First-principles data

crystal  symmetry  system  theory  remark  result
hexagonal La2O3  P-3m1  aluminum at the lanthanum position (AlLa), most stable geometry for each charge state  r²SCAN  the supercell may bias an open shell's anisotropy; not checked against measurements  biaxial strain coefficient of the formation energy ((001) plane, tensile strain positive) in charge state +1, Fermi energy at the valence-band maximum 238 meV/%; lowest slope of formation energy vs. tensile strain among defect orientations, uniaxial stress along [100], charge +1, Fermi level at the valence band maximum 13 meV/%; max. dE_f/dε over orientations (uniaxial stress ∥ [100], tensile ε > 0, q = +1, EF = E_VBM) 62 meV/%
alpha-Al2O3  -  vacant oxygen site complexed with magnesium at the aluminum position (VO–MgAl), charge 0, spin 1/2, about C1 symmetry, nucleus: Al with 5 O at 1.79 to 1.98 Å, 3.72 Å from the atom with the most spin  HSE  the isotropic part lacks core polarization  ²⁷Al Fermi contact coupling A_iso 34.2 MHz; ²⁷Al dipolar hyperfine coupling b (A∥ = a_iso + 2b) 5.93 MHz
NH3 adsorbed on Ru(0001) precovered with 1.9 (EtCp) per nm²  -  1.59 nm² cell  RPBE//rev-vdW-DF2  the same calculation in rev-vdW-DF2 missed its lab check on clean surfaces; the clean surface's cell may differ in width  coverage-induced change in adsorption energy from the clean surface (positive if weaker) 0.48 eV
SiH* → H* + Si* on Mo(110)  -  -  harmonic transition-state theory on r2SCAN+rVV10//rev-vdW-DF2  the same calculation in rev-vdW-DF2 missed its lab check on barriers  log10 of the rate constant of the forward reaction in s⁻¹ at 200 °C 9.3; log10 of the rate constant of the forward reaction in s⁻¹ at 300 °C 9.9; log10 of the rate constant of the forward reaction in s⁻¹ at 400 °C 10.4; log10 of the reverse rate constant in s⁻¹ at 300 °C, per site at unit coverages 6.7
amorphous In2O3  -  O atom (bonded to 3 In; 2.31 Å from the defect) at interstitial H (charge -1; as H on metal; nearest metals In at 1.8 Å, In at 1.9 Å, In at 2.8 Å, In at 2.9 Å and In at 3.5 Å)  r²SCAN  such values missed their lab check; a learned potential made the glass; usually not the lowest form at this charge  ¹⁷O quadrupole coupling constant (C_Q) 4.70 MHz; ηQ 0.66
amorphous InGaZnO4 of low density (5.24 g/cm³)  -  O atom (bonded to 2 In and 2 Zn; 2.63 Å from the defect) at interstitial H (charge +1; as a hydroxyl; nearest metals Zn at 2.4 Å, Zn at 2.4 Å, In at 2.7 Å, In at 2.7 Å and In at 2.7 Å)  LAK on r2SCAN geometries  such values missed their lab check; a learned potential made the glass  ¹⁷O quadrupole coupling constant (C_Q) -1.19 MHz
In-Zn-O in the amorphous phase (In:Zn at. ratio 1:3)  -  Zn atom (bonded to 4 O; 3.54 Å from the defect) at interstitial H (charge +1; as a hydroxyl; nearest metals Zn at 2.5 Å, In at 2.6 Å, Zn at 2.6 Å, Zn at 2.6 Å and Zn at 2.6 Å)  r²SCAN  such values missed their lab check; a learned potential made the glass  ⁶⁷Zn quadrupole coupling C_Q (eQV_zz/h) 17.3 MHz; ηQ 0.70
substitutional As at the Rh site 2.3 Å below the Al/Rh-terminated RhAl(110) surface  -  -  RPBE on rescaled rev-vdW-DF2 geometries  the same calculation in rev-vdW-DF2 missed its lab check on pure metals; metastable, as a structure with a displaced host atom lies lower  substitutional impurity formation energy (μ_As set by gaseous AsH3 minus 3/2 H2, μ_Rh by bulk solid Rh) 2.71 eV; energy of the impurity at this site relative to the same kind of site 4.3 Å deep (negative means more stable here) -0.72 eV
interfacial Sn in the Mo(110)/SiO2(0001) coincidence interface (crystalline SiO2, α-quartz structure, O-terminated)  -  ground-state interstitial site, one solute per 1.19 nm² of interface, 17:6 surface-cell match, rotation angle 4.7°, SiO2 under -0.9% and -4.3% in-plane strain  r²SCAN  not checked against measurements; an idealized interface, with no sites tried inside the SiO2; the partner has distorted  impurity segregation energy with respect to the substitutional position in bulk Mo (negative = attractive) -0.70 eV
cubic nickel silicide NiSi2  Fm-3m  germanium at the nickel position (GeNi)  RPBE  not checked against measurements  defect relaxation volume 15.9 Å³; slope of the defect formation energy versus biaxial strain in the (001) plane (tensile positive) -80 meV/%; formation energy change per unit tensile strain under [100] uniaxial stress -23 meV/%
amorphous phase of In-Ga-Zn-O with 1:4:1 cation stoichiometry  -  O atom (bonded to 1 In and 2 Ga; 2.96 Å from the defect) at an O vacancy holding one H (charge -1; as H on metal; the missing O was bonded to 1 In and 2 Ga; nearest metals Ga at 1.7 Å, In at 1.8 Å, Ga at 2.3 Å, Ga at 3.2 Å and Ga at 3.3 Å)  r²SCAN  such values missed their lab check; a learned potential made the glass; metals trap two of the electrons, and in HSE06 such forms are almost never as stable as charge +1  ¹⁷O quadrupole coupling constant (C_Q) 5.49 MHz; ηQ 0.21
the gas-phase reaction SiPh(OMe)3 → SiPh(OMe)2 + OMe  -  -  r2SCAN-D4//PBE0-D3(BJ)  not checked against measurements  BDE_298 474.3 kJ mol⁻¹
H2SO4-facilitated water attack on cluster-modeled SiO2 (Si(OSiH3)(OH)2-OSiH3) with Si-O bond rupture in an aqueous medium  -  associative mechanism, 3 additional explicit waters, preformed etchant complex at 1 mol/L  ωB97M-V/SMD//B3LYP-D4  this method missed its lab check  electronic energy of the reactant complex relative to the isolated reactants -48.7 kJ mol⁻¹; ΔE_elec of TS1 (Si-O formation) vs. separated reactants -2.6 kJ mol⁻¹; first-intermediate (adduct) electronic energy relative to the free reactants -7.3 kJ mol⁻¹; ΔE(TS2, 2 H transfers) relative to separated reactants 11.7 kJ mol⁻¹; INT2 (adduct) electronic energy relative to infinitely separated reactants -2.0 kJ mol⁻¹; electronic energy of the third transition state (Si–O bond breaking with hydrogen transfer) with respect to the isolated reactants 5.9 kJ mol⁻¹
Si(100)-(2×1), with one H on each dimer atom  -  reaction Si-H* + SiHCl3 → Si-Cl* + SiH2Cl2, 1.18 nm² cell  optB88-vdW//r2SCAN+rVV10  not checked against measurements  adsorbed-product state energy with respect to the isolated reactants -0.38 eV; ΔE, separated reactants → separated products -0.06 eV; byproduct desorption energy, E_des 0.32 eV
single W atom on free-standing monolayer 1H-MoS2 with a V_MoS6 vacancy complex (one Mo and its six S neighbours missing)  -  -  RPBE on r2SCAN+rVV10 geometries  not checked against measurements; the empty opening is metastable; assumes that the spin changes freely; leaving the opening costs more; a lower state that displaces an atom of the sheet isn't counted  ΔE‡ for passage through the sheet from the most stable site 0.73 eV
amorphous phase of In-Ga-Zn-O with 2:1:1 cation stoichiometry  -  O atom (bonded to 2 In and 1 Ga; 2.55 Å from the defect) at an O vacancy holding one H (charge -1; as H on metal; the missing O was bonded to 2 In and 1 Ga; nearest metals Ga at 1.5 Å, In at 1.7 Å, In at 2.3 Å, Ga at 3.8 Å and In at 3.9 Å)  LAK on r2SCAN geometries  such values missed their lab check; a learned potential made the glass; metals trap two of the electrons, and in HSE06 such forms are almost never as stable as charge +1  ¹⁷O quadrupole coupling constant (C_Q) 5.23 MHz
free-standing (110)-oriented film of polar orthorhombic HfO2 (Pmn21, 5 cation layers thick)  -  Miller indices referred to a 3.4 × 5.1 × 3.8 Å cell, under +3% biaxial strain, clean surfaces  r2SCAN+rVV10  not checked against measurements  effective co-ordination number of cation layer 1, counting inwards from each face and averaging the two 5.2; effective co-ordination number of cation layer 2, counting inwards from each face and averaging the two 6.7; effective co-ordination number of cation layer 3, counting inwards from each face and averaging the two 6.7
Cu(Me-amd) adsorbed on Al-terminated θ-CuAl2(001)  -  Me-amd: N,N'-dimethylacetamidinate  rev-vdW-DF2  this method missed its lab check on binding energies; some starts fell apart, so it may be short-lived  adsorption Gibbs free energy ΔG_ads(T, p) at T = 200 °C and p = 10 Pa, harmonic approximation -2.84 eV; adsorption Gibbs free energy ΔG_ads(T, p) at T = 300 °C and p = 10 Pa, harmonic approximation -2.52 eV; adsorption Gibbs free energy ΔG_ads(T, p) at T = 400 °C and p = 10 Pa, harmonic approximation -2.22 eV
the reaction Ni(Cp)* + O* → Ni* + cyclo[CH(O)CHCHCHCH]* on Ni(111)  -  -  harmonic transition-state theory on r2SCAN+rVV10//rev-vdW-DF2  the same calculation in rev-vdW-DF2 missed its lab check on barriers; the path may rise further; only an estimate, as no saddle converged  log10 of the forward rate coefficient in s⁻¹ per surface site at 200 °C, for unit coverages of the reactants -3.3; log10 of the forward rate coefficient in s⁻¹ per surface site at 300 °C, for unit coverages of the reactants -0.8; log10 of the forward rate coefficient in s⁻¹ per surface site at 400 °C, for unit coverages of the reactants 1.0; log10 of the reverse rate constant in s⁻¹ at 300 °C, per site at unit coverages 11.0
reaction Al(Me-amd)* → Al* + Me-amd* on Rh(111)  -  Me-amd: N,N'-dimethylacetamidinate  rev-vdW-DF2  this method missed its lab check  transition-state energy relative to the adsorbed reactant 0.74 eV
aqueous conversion of [Hf(C4H4O6)(H2O)6]²⁺ (square antiprismatic, singlet, ligand bound by 1 alcohol O and 1 carboxyl O, protonated at alcohol O and carboxyl O) to [Hf(C4H4O6)(H2O)5]²⁺ (dodecahedral, singlet, ligand bound by 1 alcohol OH and 2 carboxyl O, protonated at alcohol O and coordinated alcohol O)  -  balanced by liquid water; ligand, in any protonation state: L-tartrate  LC-ωPBE-D3(BJ)/SMD//B3LYP-D4 with no outer waters  not checked against measurements  standard Gibbs free energy change at 25 °C -4.2 kJ mol⁻¹
amorphous ZrO2 film on amorphous Al2O3  -  O atom (bonded to 1 H at 0.98 Å and 2 Al at 1.77 to 1.92 Å; bonded to the added H; 2.6 Å into the amorphous Al2O3 from the interface) at interstitial H (charge +1; 1.6 Å into the amorphous Al2O3 from the interface) in a stack  HSE06 ΔSCF  atoms' shifts narrowly missed their lab check; one small model of the interface  O 1s core-level shift relative to the same atom in the defect-free structure 2.40 eV
(2×2) phase of fcc-site O on Ir(111) at 1/4 ML coverage  -  Al atom (bonded to 3 Cl, and to O of the surface) of intact adsorbed AlCl3, adsorbed at a surface density of 0.98 × 10¹⁴ per cm²  r2SCAN+rVV10  -  minimum bond distance r_min(Al–Cl) 2.09 angstrom; largest bonded Al–Cl distance 2.26 angstrom; bond length between adsorbate Al and surface O 1.80 angstrom; height along the surface normal, measured from the adsorbate-free slab's topmost heavy atom 1.8 angstrom
electron-attachment-induced fragmentation of vapor-phase SiHCl2Br into SiHCl2⁻ and neutral Br  -  -  ωB97M-V//ωB97X-D3(BJ)  not checked against measurements  0 K thermochemical threshold energy 1.53 eV
Sn⁺ + SiH3⁻ ion-pair channel in electron collisions with gas-phase Sn(SiH3)  -  -  PBE0-D3(BJ)//ωB97X-D3(BJ)  not checked against measurements  0 K thermochemical threshold energy 8.00 eV
SiO2  -  recoiling O atom, α-quartz structure, bonded to 2 Si, 180-atom cell at 0 K, kicked along [1 -0.75 -0.25 0.2], 66° from pointing at a bonded neighbour, on a line that passes 1.4 Å from the O atom 3.0 Å ahead  r2SCAN molecular dynamics  this method missed its lab check in oxides; may be off, as a trajectory didn't conserve energy well  Ed (any lasting lattice damage) 16.4 eV; Ed (Frenkel defect, not necessarily of the primary knock-on atom) 16.4 eV
Hf0.5Zr0.5O2 (Pca2₁) doped with Ti at 9.38% of the cation sublattice  -  at zero stress, single quasirandom Zr15Hf14Ti3O64 supercell without domain walls, tensor axes: 1 long axis, 3 along P (P = 0 in fluorite)  r²SCAN  not checked against measurements  piezoelectric strain constant d33 -2.6 pm/V; piezoelectric strain constant d31 -11.3 pm/V; piezoelectric strain constant d32 -2.3 pm/V; piezoelectric strain constant d15 -9.0 pm/V; piezoelectric strain constant d24 7.2 pm/V; clamped-film piezoelectric coefficient d33,f along c -5.28 pm/V
one tin atom on a free-standing graphene sheet with a double-vacancy defect  -  -  RPBE on r2SCAN+rVV10 geometries  not checked against measurements; the highest hop lies on one face, not in the crossing; leaving the opening costs more  ΔE‡ for passage through the sheet from the most stable site 1.15 eV
single silicon atom adsorbed on the Pd/Si-terminated (11-21) face of Pd2Si in the Fe2P structure  -  lowest-energy surface reconstruction found within the (1×1) cell  r²SCAN  not checked against measurements; the crystal distorts easily, so it may depend on the cell; the path runs obliquely to this direction  abs(ν‡), imaginary mode at the transition state, across [11-2] 3.2 THz
Ge DB (Ge_2Si back-bonded) near SiO2/relaxed Si0.25Ge0.75(001)  -  0.5 Å into the Si0.25Ge0.75 from interface 2, total charge +1, reaction: Ge-H + H on an anion → bare Ge + H2  r2SCAN + transition-state theory with a kT/h prefactor  one path at one site in one model; the same calculation in HSE06 missed its lab check  lg(kf/s⁻¹), ZPE-corrected, at 125 °C 9.9; lg(kf/s⁻¹), ZPE-corrected, at 400 °C 11.4; log10(k_reverse [s⁻¹]) at 125 °C, incl. ZPE 7.9; log10(k_reverse [s⁻¹]) at 400 °C, incl. ZPE 10.2
reaction Ni(iPr-amd)2* → Ni(CH3CH(CH3)NC(CH3)NC(CH3)CH3)(iPr-amd)* + H* on Al/Ni-terminated NiAl(110) precovered with 12.2 Al per nm²  -  1.64 nm² cell, iPr-amd: N,N'-diisopropylacetamidinate  r2SCAN+rVV10//rev-vdW-DF2  the same calculation in rev-vdW-DF2 missed its lab check on clean surfaces' barriers; the surface itself rearranges; the clean surface was searched harder than the layer  ΔΔE_TS (covered − clean, each vs. gas phase) -1.16 eV
vacancy-compensated Ca-doped Pca2₁ Hf0.5Zr0.5O2, Ca on 6.25% of cation sites and vacancies on 3.12% of O sites  -  (111) film, equibiaxial strain -2%, one SQS realization, cell contents Hf15Zr15Ca2O62  r²SCAN  not checked against measurements  a 5.226 angstrom; b-axis lattice constant 5.025 angstrom; unit-cell parameter c 5.094 angstrom